Simulation summary

Sr$_3$Zn$_2$Sn$_2$ (Immm) | BEEF-vdW | E$_f$: -0.51 eV/atom
V$_4$Pd$_3$Pt (Fmm2) | MACE-MPA-0 (machine-learned potential) | E$_f$: -0.27 eV/atom
AsS (F$\bar{4}$3m) | r2SCAN+D3(BJ) | E$_f$: 0.57 eV/atom; vs expt.: AsS (realgar (α), P21/c): formation enthalpy = -34.5 kJ/mol (298 K)
BaSrMgH$_6$ (P3m1) | WC | E$_f$: -0.60 eV/atom
Ni$_5$PtCu$_{10}$ (Cmmm) | TM (remark: doubtful: it includes the strain energy of another functional's geometry) | E$_f$: 0.01 eV/atom
SnO2 (Pbca) | DFT-PBEsol | E$_f$: -1.72 eV/atom; vs expt.: SnO2 (rutile, P42/mnm): formation enthalpy = -138.8 kcal/mol
Li2MgY3S6 (C2/m) | hybrid DFT (HSE06) | E$_f$: -1.99 eV/atom
Ag$_9$Li (Pmmm) | hybrid DFT (HSE06) | E$_f$: -0.04 eV/atom
BaCa$_2$Zn$_2$MgCd (R3m) | DFT-PBEsol | E$_f$: -0.12 eV/atom
Zn$_2$CdO$_3$ (Cmc2$_1$) | DFT (LDA) (remark: doubtful: it includes the strain energy of another functional's geometry) | E$_f$: -1.52 eV/atom
ordered TaSnS$_{3.5}$Se$_{0.5}$ (P3m1) | r2SCAN+D3(BJ)-ATM+SOC | E$_f$: -0.84 eV/atom
CoPt$_7$ (I4/mmm) | DFT (r2SCAN) (remark: doubtful: it includes the strain energy of another functional's geometry) | E$_f$: -0.07 eV/atom